TASK predicts that Al2GeS [I-42d] has an average electron effective mass of 0.31 m₀.
DFT (r2SCAN) predicts that Nb4VC4 [I4/m, no. 87] (keeping the Nb4ZrC4 lattice) has a nearest-neighbor distance averaged over all atoms of 2.121 Å and an average V-site bond length (4 nearest neighbors) of 2.225 Å.
DFT-PBEsol gives Pt2PbSi2 [P63/mmc, no. 194] an electronic DOS in a window of about ±0.2 eV centered on the Fermi energy of 0.342 states/eV per atom.
hybrid DFT (HSE06) gives ilmenite-type ZnTiO3 [R-3] a volume per atom of 10 Å^3/atom.
DFT (LDA) gives GeCl3F3Si [C2/m, no. 12] (pressure: 3 GPa) an average electron effective mass of 0.83 m₀.
PET-MAD-S 1.6 (machine-learned potential) gives LiCa2AgCl6 [R3, no. 146] (+2% equibiaxial strain in (0001)) a volume per atom of 25 Å^3/atom.
PET-OMat-S (machine-learned potential) gives ordered K0.5Na0.5CuS [Cm, no. 8] (64% unlike-species pairs, Cm ordering) an energy per atom referenced to the Imm2 atomic arrangement of -0.035 meV per atom.
DFT (r2SCAN) predicts that ZnPd2In [P4/mmm] has an electronic DOS in a window of about ±0.2 eV centered on the Fermi energy of 0.390 states/eV per atom, a mean Fermi speed of 7.570 10⁵ m/s, a G_Hill of 33.97 GPa, an isotropic Young's modulus in the Voigt–Reuss–Hill (VRH) scheme of 94.52 GPa, an energy relative to the Fm-3m phase of -1.42 meV per atom and a VRH Poisson's ratio of 0.391.